formula; symmetry; system; method; remark; principal ²⁷Al hyperfine value (smallest in size) [MHz]; principal ²⁷Al hyperfine value (middle in size) [MHz]; principal ²⁷Al hyperfine value (largest in size) [MHz]
alpha-Al2O3; R-3c; La on Al's site next to Zn on Al's site, charge 0, spin 1/2, about C1 symmetry, nucleus: Al with 6 O at 1.80 to 1.98 Å, 1.97 Å from the atom with the most spin; HSE06; the isotropic part lacks core polarization; -13.2; -14.7; -15.5
w-AlN; -; Ca_Al defect, charge 0, spin 1/2, about Cs symmetry, nucleus: Al with 4 N at 1.87 to 1.90 Å, 4.53 Å from the atom with the most spin, mean of 2 alike; HSE06; the isotropic part lacks core polarization; 0.73; 0.77; 5.65